First-principles data

Crystal & Symmetry & Case & Theory & Remark & EA [eV] \\
\hline
Dy3CoGaSe7 & P63 & (10-10) surface, ending in half a plane of Co over Se, Se, Se, Dy, Dy, Se, GaSe, Dy, Se, Se, Se, Se, Dy, GaSe, Se, Dy, Dy, Se, Se, Se and 2 Co, from the bulk band edges & hybrid DFT (HSE06) & 4f levels left out & 3.73 \\
monoclinic Cu$_{4}$FeGe$_{2}$S$_{7}$(100) & C2 & top layer CuS, then CuS and GeS, from the bulk band edges & hybrid DFT (HSE06) & - & 4.17 \\
orthorhombic Mg$_{2}$C$_{3}$(110) & Pnnm & top layer Mg, then C, from the bulk band edges & DFT (r2SCAN) & - & 1.40 \\
monoclinic BaCrF$_{6}$(11$\bar{1}$) & C2/m & top layer 2 F, then BaCrF$_{2}$, from the bulk band edges & r2SCAN+U & - & 7.05 \\